First-principles data

r2SCAN gives Ba7IrAu3 (space group Cm) an elastic constant C11 of 34.2 GPa, an elastic constant C12 of 16.2 GPa, an elastic constant C13 of 17.1 GPa, an elastic constant C22 of 32.2 GPa, an elastic constant C23 of 11.6 GPa and an elastic constant C33 of 32.7 GPa.
r2SCAN gives MgRhSb (space group Pnma) an average volume per atom of 19.4 Å^3/atom.